At the DFT (r2SCAN) level, the (110) surface of rock-salt SnTe (space group Fm-3m) (9.1 Å film) shows a nearest-neighbor distance averaged over all atoms of 2.972 Å, a geometric slab thickness excluding atomic radii of 6.862 Å and a shortest nearest-neighbor distance of 2.971 Å.
At the DFT (PBEsol) level, the (010) surface of SnGeO4 (space group Cmmm) (9.8 Å film) shows a nearest-neighbor distance averaged over all atoms of 1.934 Å, a geometric slab thickness excluding atomic radii of 9.020 Å and a shortest nearest-neighbor distance of 1.846 Å.
According to PBE+D3(BJ), a nanosheet of HfPtSSe3 (space group Pm, #6) (1 layer thick) has a nearest-neighbor distance averaged over all atoms of 2.502 Å, a z_max − z_min of the atomic positions of 3.297 Å, a lattice constant a of 3.673 Å and a lattice parameter b of 6.059 Å.
At the DFT (PBEsol) level, the (010) surface plane of ordered Sn0.5Ge0.25Si0.25 (space group Cm, #8) (8.3 Å slab) shows a nearest-neighbor distance averaged over all atoms of 2.610 Å, a geometric slab thickness excluding atomic radii of 5.663 Å and a shortest nearest-neighbor distance of 2.455 Å.
At the DFT (PBEsol) level, the (11-20) surface plane of GaAlO3 (space group R-3, #148) (7.3 Å slab) shows a nearest-neighbor distance averaged over all atoms of 1.844 Å, a geometric slab thickness excluding atomic radii of 6.803 Å and a shortest nearest-neighbor distance of 1.758 Å.
According to DFT (PBE), a (10-11)-oriented film of Ti2O (approx. thickness 11 Å, Ni instead of the outermost Ti) has a nearest-neighbor distance averaged over all atoms of 2.061 Å, a z_max − z_min of the atomic positions of 9.607 Å and a dNN between a substituted site and the rest of the film of 2.376 Å.
According to DFT (PBE), the (11-20) surface plane of TiTaC2 (space group R-3m, #166) (9.4 Å slab) has a nearest-neighbor distance averaged over all atoms of 2.134 Å, a geometric slab thickness excluding atomic radii of 7.785 Å and a shortest nearest-neighbor distance of 2.058 Å.
At the rev-vdW-DF2 level, a nanosheet of CrAlO2Cl2 (space group Pmm2, #25) (1 layer thick) shows a nearest-neighbor distance averaged over all atoms of 2.063 Å, a z_max − z_min of the atomic positions of 5.057 Å, a lattice constant a of 3.156 Å and a lattice parameter b of 3.770 Å.
According to PBE+D3(BJ), a nanosheet of TiSn2Se6 (space group R-3, #148) (1 layer thick) has a nearest-neighbor distance averaged over all atoms of 2.622 Å, a z_max − z_min of the atomic positions of 3.150 Å and a lattice constant a of 6.490 Å.
According to DFT (PBEsol), the (001) surface plane of Al2Cu (space group Immm, #71) (16.6 Å slab) has a nearest-neighbor distance averaged over all atoms of 2.669 Å, a geometric slab thickness excluding atomic radii of 15.12 Å and a shortest nearest-neighbor distance of 2.665 Å.
At the DFT (PBE) level, a (110)-oriented film of CuZn (approx. thickness 8 Å, Ag instead of the outermost Cu) shows a nearest-neighbor distance averaged over all atoms of 2.604 Å, a z_max − z_min of the atomic positions of 7.255 Å and a dNN between a substituted site and the rest of the film of 2.602 Å.
According to DFT (PBE), the (100) surface of ScNbB2 (space group Pmn21) (4.7 Å film) has a nearest-neighbor distance averaged over all atoms of 2.051 Å, a geometric slab thickness excluding atomic radii of 3.483 Å and a shortest nearest-neighbor distance of 1.732 Å.
At the r²SCAN+D3(BJ) level, a nanosheet of ordered GaSe0.5S0.5 (space group P63mc, #186) (N = 4 layers) shows a nearest-neighbor distance averaged over all atoms of 2.393 Å, a z_max − z_min of the atomic positions of 28.46 Å and a mean interlayer distance of 7.930 Å.
According to DFT (PBE), the (100) surface plane of Ti2Mo2CN (space group I-4m2, #119) (6.4 Å slab) has a nearest-neighbor distance averaged over all atoms of 2.017 Å, a geometric slab thickness excluding atomic radii of 4.635 Å and a shortest nearest-neighbor distance of 1.971 Å.
At the DFT (PBEsol) level, the (10-10) surface plane of Pb6S5Se (space group P-3m1, #164) (10.9 Å slab) shows a nearest-neighbor distance averaged over all atoms of 2.756 Å, a geometric slab thickness excluding atomic radii of 9.483 Å and a shortest nearest-neighbor distance of 2.649 Å.
According to DFT (PBEsol), the (110) surface plane of Hf2CN (space group P4/mmm, #123) (9.1 Å slab) has a nearest-neighbor distance averaged over all atoms of 2.204 Å, a geometric slab thickness excluding atomic radii of 6.974 Å and a shortest nearest-neighbor distance of 2.115 Å.